Simulation summary

With PBEsol, we obtain for Li4Ga4S4Te3Se [P1] an E_f of -0.83 eV atom⁻¹. Calculations on CsNa2H3 [#71] with HSE06 yield an E_f of -0.20 eV atom⁻¹. Calculations on MnAg3Se4 [#121] with MACE-MPA-0 (machine-learned potential) yield an E_f of -0.17 eV atom⁻¹. With SevenNet-l3i5 (machine-learned potential), we obtain for Hf8Ti4OsRu3 [#139] an E_f of -0.39 eV atom⁻¹. With LDA, we obtain for MoTlOCl4 [#5] (remark: doubtful) an E_f of -1.49 eV atom⁻¹. With PBEsol, we obtain for ScGaNb2O8 [#2] an E_f of -2.81 eV atom⁻¹. Calculations on BaMg6Ag4 [#187] with r²SCAN+D4 (remark: doubtful: it includes the strain energy of another functional's geometry) yield an E_f of -0.15 eV atom⁻¹. With HSE06, we obtain for In2AlAs2Sb [#8] an E_f of -0.36 eV atom⁻¹. Calculations on ZrTaSn2Se8 [#10] with rVV10 yield an E_f of -0.63 eV atom⁻¹. Calculations on ordered Cs1.5Rb0.5LiSb [#6] with PBEsol yield an E_f of -0.47 eV atom⁻¹. With HSE06, we obtain for VIrGa [#189] (remark: doubtful: it includes the strain energy of another functional's geometry) an E_f of -0.60 eV atom⁻¹. Calculations on a sheet of GeBiGaTe4 [C2/m] (1 layer) with HSE06 (remark: doubtful: it includes the strain energy of another functional's geometry) yield an E_f of -0.15 eV atom⁻¹.